PBE+D3(BJ) run on 2H-aluminium phosphide, (10-10) facet, 16.6 Å film finished: VBM depth below vacuum = 5.5 eV
GGA-PBE run on CaZrNP (space group R3m), (11-20) surface, 3.5 Å film finished: VBM depth below vacuum = 4.4 eV
GGA-PBE run on trigonal magnesium germanium nitride (MgGeN2) (space group P3m1), (11-20) facet, 8.0 Å film finished: VBM depth below vacuum = 5.0 eV
PBE+D3 run on rhombohedral BiSbSe2Te (space group R3m), isolated sheet, 1 layer finished: VBM depth below vacuum = 5.6 eV